Within scalar-relativistic r2SCAN, the selenium–bromine neutral-atom pair in isolation (minimum-energy electronic state among those found) is found to have a gap from the lowest to the next electron configuration found with the atoms 0.3 Å apart of 0.80 eV, a gap from the lowest to the next electron configuration found with the atoms 0.4 Å apart of 0.32 eV, a gap from the lowest to the next electron configuration found with the atoms 0.5 Å apart of 0.50 eV, a gap from the lowest to the next electron configuration found with the atoms 0.6 Å apart of 0.63 eV, a gap from the lowest to the next electron configuration found with the atoms 0.7 Å apart of 0.16 eV and a gap from the lowest to the next electron configuration found with the atoms 0.8 Å apart of 0.95 eV.

an isolated pair of neutral As and La atoms (lowest electronic state found) was studied in scalar-relativistic r2SCAN, where its gap from the lowest to the next electron configuration found with the atoms 2 Å apart equals 0.46 eV and its gap from the lowest to the next electron configuration found with the atoms 2.2 Å apart equals 0.63 eV.

Within scalar-relativistic r2SCAN, an isolated pair of neutral Sb and Au atoms (lowest electronic state found) is found to have a gap from the lowest to the next electron configuration found with the atoms 0.4 Å apart of 0.06 eV, a gap from the lowest to the next electron configuration found with the atoms 0.6 Å apart of 0.57 eV, a gap from the lowest to the next electron configuration found with the atoms 1.2 Å apart of 0.62 eV, a gap from the lowest to the next electron configuration found with the atoms 1.3 Å apart of 0.41 eV and a gap from the lowest to the next electron configuration found with the atoms 1.6 Å apart of 0.99 eV.

an isolated pair of neutral Fe and Tl atoms (lowest electronic state found) was studied in scalar-relativistic r2SCAN, where its gap from the lowest to the next electron configuration found with the atoms 1.3 Å apart equals 0.20 eV, its gap from the lowest to the next electron configuration found with the atoms 1.4 Å apart equals 0.38 eV, its gap from the lowest to the next electron configuration found with the atoms 1.5 Å apart equals 0.11 eV, its gap from the lowest to the next electron configuration found with the atoms 1.6 Å apart equals 0.10 eV, its gap from the lowest to the next electron configuration found with the atoms 1.8 Å apart equals 0.09 eV and its gap from the lowest to the next electron configuration found with the atoms 2 Å apart equals 0.37 eV.

the yttrium–cesium neutral-atom pair in isolation (minimum-energy electronic state among those found) was studied in scalar-relativistic r2SCAN, where its gap from the lowest to the next electron configuration found with the atoms 3.25 Å apart equals 0.38 eV.

Within scalar-relativistic r2SCAN, an isolated pair of neutral Mg and Sn atoms (lowest electronic state found) is found to have a gap from the lowest to the next electron configuration found with the atoms 1.5 Å apart of 0.22 eV, a gap from the lowest to the next electron configuration found with the atoms 1.6 Å apart of 0.40 eV and a gap from the lowest to the next electron configuration found with the atoms 1.8 Å apart of 0.82 eV.

Within scalar-relativistic r2SCAN, the titanium–lead neutral-atom pair in isolation (minimum-energy electronic state among those found) is found to have a gap from the lowest to the next electron configuration found with the atoms 1.8 Å apart of 0.33 eV, a gap from the lowest to the next electron configuration found with the atoms 2 Å apart of 0.03 eV, a gap from the lowest to the next electron configuration found with the atoms 2.2 Å apart of 0.03 eV and a gap from the lowest to the next electron configuration found with the atoms 2.4 Å apart of 0.18 eV.

the strontium–tantalum neutral-atom pair in isolation (minimum-energy electronic state among those found) was studied in scalar-relativistic r2SCAN, where its gap from the lowest to the next electron configuration found with the atoms 0.35 Å apart equals 0.53 eV, its gap from the lowest to the next electron configuration found with the atoms 0.45 Å apart equals 0.84 eV, its gap from the lowest to the next electron configuration found with the atoms 0.9 Å apart equals 0.05 eV, its gap from the lowest to the next electron configuration found with the atoms 1 Å apart equals 0.28 eV, its gap from the lowest to the next electron configuration found with the atoms 1.1 Å apart equals 0.84 eV and its gap from the lowest to the next electron configuration found with the atoms 1.2 Å apart equals 0.27 eV.

Within scalar-relativistic r2SCAN, the chlorine–rhenium neutral-atom pair in isolation (minimum-energy electronic state among those found) is found to have a gap from the lowest to the next electron configuration found with the atoms 2 Å apart of 0.45 eV.

Within scalar-relativistic r2SCAN, the palladium–tantalum neutral-atom pair in isolation (minimum-energy electronic state among those found) is found to have a gap from the lowest to the next electron configuration found with the atoms 0.9 Å apart of 0.65 eV, a gap from the lowest to the next electron configuration found with the atoms 1 Å apart of 0.48 eV, a gap from the lowest to the next electron configuration found with the atoms 1.1 Å apart of 0.17 eV, a gap from the lowest to the next electron configuration found with the atoms 1.2 Å apart of 0.03 eV, a gap from the lowest to the next electron configuration found with the atoms 1.3 Å apart of 0.28 eV and a gap from the lowest to the next electron configuration found with the atoms 1.4 Å apart of 0.55 eV.

the tin–gold neutral-atom pair in isolation (minimum-energy electronic state among those found) was studied in scalar-relativistic r2SCAN, where its gap from the lowest to the next electron configuration found with the atoms 0.4 Å apart equals 0.61 eV, its gap from the lowest to the next electron configuration found with the atoms 0.5 Å apart equals 0.07 eV, its gap from the lowest to the next electron configuration found with the atoms 0.6 Å apart equals 0.62 eV, its gap from the lowest to the next electron configuration found with the atoms 1.2 Å apart equals 0.12 eV, its gap from the lowest to the next electron configuration found with the atoms 1.4 Å apart equals 0.23 eV and its gap from the lowest to the next electron configuration found with the atoms 1.5 Å apart equals 0.42 eV.

Within scalar-relativistic r2SCAN, the cobalt–germanium neutral-atom pair in isolation (minimum-energy electronic state among those found) is found to have a gap from the lowest to the next electron configuration found with the atoms 2 Å apart of 0.52 eV.

Within scalar-relativistic r2SCAN, an isolated pair of neutral Al atoms (lowest electronic state found) is found to have a gap from the lowest to the next electron configuration found with the atoms 0.1 Å apart of 0.05 eV, a gap from the lowest to the next electron configuration found with the atoms 0.15 Å apart of 0.07 eV, a gap from the lowest to the next electron configuration found with the atoms 0.2 Å apart of 0.63 eV, a gap from the lowest to the next electron configuration found with the atoms 0.25 Å apart of 0.87 eV, a gap from the lowest to the next electron configuration found with the atoms 0.4 Å apart of 0.77 eV and a gap from the lowest to the next electron configuration found with the atoms 0.45 Å apart of 0.79 eV.

an isolated pair of neutral I and Au atoms (lowest electronic state found) was studied in scalar-relativistic r2SCAN, where its gap from the lowest to the next electron configuration found with the atoms 0.45 Å apart equals 0.20 eV, its gap from the lowest to the next electron configuration found with the atoms 0.5 Å apart equals 0.03 eV, its gap from the lowest to the next electron configuration found with the atoms 0.6 Å apart equals 0.04 eV, its gap from the lowest to the next electron configuration found with the atoms 0.7 Å apart equals 0.54 eV, its gap from the lowest to the next electron configuration found with the atoms 0.8 Å apart equals 0.06 eV and its gap from the lowest to the next electron configuration found with the atoms 0.9 Å apart equals 0.71 eV.

the germanium–strontium neutral-atom pair in isolation (minimum-energy electronic state among those found) was studied in scalar-relativistic r2SCAN, where its gap from the lowest to the next electron configuration found with the atoms 0.4 Å apart equals 0.58 eV, its gap from the lowest to the next electron configuration found with the atoms 0.7 Å apart equals 0.26 eV, its gap from the lowest to the next electron configuration found with the atoms 0.8 Å apart equals 0.39 eV, its gap from the lowest to the next electron configuration found with the atoms 0.9 Å apart equals 0.87 eV, its gap from the lowest to the next electron configuration found with the atoms 1.8 Å apart equals 0.87 eV and its gap from the lowest to the next electron configuration found with the atoms 2 Å apart equals 0.18 eV.

the titanium–palladium neutral-atom pair in isolation (minimum-energy electronic state among those found) was studied in scalar-relativistic r2SCAN, where its gap from the lowest to the next electron configuration found with the atoms 1.8 Å apart equals 0.30 eV and its gap from the lowest to the next electron configuration found with the atoms 2 Å apart equals 0.06 eV.